Simulation summary

HSE predicts that the Be_Si–Cl_C pair in 4H-SiC (most favourable atomic arrangement for each defect charge) (remark: not checked against measurements) has a lowest eigenvalue of the elastic dipole tensor in charge state -1, with the Fermi level at the VBM (positive for lattice expansion) of 10.5 eV, an intermediate principal value of the force dipole tensor (elastic dipole, positive for dilation of the crystal) in the -1 charge state, E_F at the valence band top of 13.6 eV and a maximum eigenvalue of the elastic dipole tensor P_ij for q = -1 and E_F = E_VBM (positive = expansive) of 16.0 eV.

r²SCAN gives N on As's site next to Zn on Ga's site in zinc-blende GaAs (space group F-43m) (in its lowest form at each charge) a lowest eigenvalue of the elastic dipole tensor in charge state -1, with the Fermi level at the VBM (positive for lattice expansion) of -14.1 eV, an intermediate principal value of the force dipole tensor (elastic dipole, positive for dilation of the crystal) in the -1 charge state, E_F at the valence band top of -14.1 eV and a maximum eigenvalue of the elastic dipole tensor P_ij for q = -1 and E_F = E_VBM (positive = expansive) of -12.9 eV.

DD-r²SCAN predicts that the Zn_Cu–V_Cu pair in cuprite Cu2O (most favourable atomic arrangement for each defect charge) (remark: not checked against measurements) has a minimum principal component of the elastic dipole tensor for q = 0 (positive = expansive) of -18.0 eV, a middle principal value of the elastic dipole tensor P_ij at q = 0 (positive = expands the crystal) of -13.6 eV and a largest principal value of the elastic dipole tensor in charge state 0 (positive for lattice expansion) of -13.0 eV.

HSE predicts that the Mg_Ga–Zn_Ga pair in wurtzite GaN (most favourable atomic arrangement for each defect charge) (remark: the pair may not be bound; not checked against measurements) has a lowest eigenvalue of the elastic dipole tensor in charge state -2, with the Fermi level at the VBM (positive for lattice expansion) of 5.8 eV, an intermediate principal value of the force dipole tensor (elastic dipole, positive for dilation of the crystal) in the -2 charge state, E_F at the valence band top of 6.0 eV and a maximum eigenvalue of the elastic dipole tensor P_ij for q = -2 and E_F = E_VBM (positive = expansive) of 9.2 eV.

HSE predicts that the Au_Si–C_i pair in diamond cubic Si (space group No. 227) (most favourable atomic arrangement for each defect charge) (remark: the spin is unsure) has a minimum principal component of the elastic dipole tensor for q = 0 (positive = expansive) of -6.7 eV, a middle principal value of the elastic dipole tensor P_ij at q = 0 (positive = expands the crystal) of 4.4 eV and a largest principal value of the elastic dipole tensor in charge state 0 (positive for lattice expansion) of 15.2 eV.

r²SCAN gives the Sr_Hf–H_i pair in monoclinic HfO2 (most favourable atomic arrangement for each defect charge) (remark: not checked against measurements) a lowest eigenvalue of the elastic dipole tensor in charge state -1, with the Fermi level at the VBM (positive for lattice expansion) of 11.7 eV, an intermediate principal value of the force dipole tensor (elastic dipole, positive for dilation of the crystal) in the -1 charge state, E_F at the valence band top of 18.7 eV and a maximum eigenvalue of the elastic dipole tensor P_ij for q = -1 and E_F = E_VBM (positive = expansive) of 26.3 eV.

DD-r²SCAN predicts that Si on Al's site next to Ti on Al's site in wurtzite AlN (space group P63mc) (in its lowest form at each charge) (remark: not checked against measurements) has a minimum principal component of the elastic dipole tensor for q = 0 (positive = expansive) of 0.6 eV, a middle principal value of the elastic dipole tensor P_ij at q = 0 (positive = expands the crystal) of 6.2 eV and a largest principal value of the elastic dipole tensor in charge state 0 (positive for lattice expansion) of 9.6 eV.

HSE predicts that the N_O–N_O pair in alpha-quartz GeO2 (space group No. 152) (most favourable atomic arrangement for each defect charge) (remark: the supercell may bias an open shell's anisotropy; not checked against measurements) has a lowest eigenvalue of the elastic dipole tensor in charge state +1, with the Fermi level at the VBM (positive for lattice expansion) of -14.2 eV, an intermediate principal value of the force dipole tensor (elastic dipole, positive for dilation of the crystal) in the +1 charge state, E_F at the valence band top of -4.4 eV and a maximum eigenvalue of the elastic dipole tensor P_ij for q = +1 and E_F = E_VBM (positive = expansive) of 2.9 eV.

DD-r²SCAN predicts that the Hf_Si–P_Si pair in beta-Si3N4 (space group No. 176) (most favourable atomic arrangement for each defect charge) (remark: not checked against measurements) has a lowest eigenvalue of the elastic dipole tensor in charge state -1, with the Fermi level at the VBM (positive for lattice expansion) of 3.9 eV, an intermediate principal value of the force dipole tensor (elastic dipole, positive for dilation of the crystal) in the -1 charge state, E_F at the valence band top of 18.0 eV and a maximum eigenvalue of the elastic dipole tensor P_ij for q = -1 and E_F = E_VBM (positive = expansive) of 41.2 eV.

HSE gives Cd on Ga's site next to N on P's site in zinc-blende GaP (space group F-43m) (in its lowest form at each charge) (remark: not checked against measurements) a lowest eigenvalue of the elastic dipole tensor in charge state -1, with the Fermi level at the VBM (positive for lattice expansion) of -8.0 eV, an intermediate principal value of the force dipole tensor (elastic dipole, positive for dilation of the crystal) in the -1 charge state, E_F at the valence band top of -8.0 eV and a maximum eigenvalue of the elastic dipole tensor P_ij for q = -1 and E_F = E_VBM (positive = expansive) of -5.0 eV.

r²SCAN predicts that the Hf_Al–Hf_Al pair in α-Al2O3 (space group No. 167) (most favourable atomic arrangement for each defect charge) (remark: the supercell may bias an open shell's anisotropy; not checked against measurements) has a lowest eigenvalue of the elastic dipole tensor in charge state +1, with the Fermi level at the VBM (positive for lattice expansion) of 31.1 eV, an intermediate principal value of the force dipole tensor (elastic dipole, positive for dilation of the crystal) in the +1 charge state, E_F at the valence band top of 35.1 eV and a maximum eigenvalue of the elastic dipole tensor P_ij for q = +1 and E_F = E_VBM (positive = expansive) of 35.1 eV.

DD-r²SCAN gives Al on Si's site next to P on Si's site in Si2N2O (space group Cmc21) (in its lowest form at each charge) (remark: the supercell may bias an open shell's anisotropy; not checked against measurements) a lowest eigenvalue of the elastic dipole tensor in charge state +1, with the Fermi level at the VBM (positive for lattice expansion) of -3.2 eV, an intermediate principal value of the force dipole tensor (elastic dipole, positive for dilation of the crystal) in the +1 charge state, E_F at the valence band top of -0.4 eV and a maximum eigenvalue of the elastic dipole tensor P_ij for q = +1 and E_F = E_VBM (positive = expansive) of 1.9 eV.